First-principles data

compound & space group & system & theory & result \\
\hline
HNiOCl (11$\bar{2}$0) surface & P6$_{3}$mc, no. 186 & 5.0 Å thick film & HSE06 & slab thickness between the outermost nuclei 3.860 Å; shortest interatomic distance 0.961 Å \\
ferrous niobate (010) surface & C2/m, no. 12 & 5.6 Å thick film & SevenNet-0 (machine-learned potential) & γ$_{surf}$ 0.71 J/m2 \\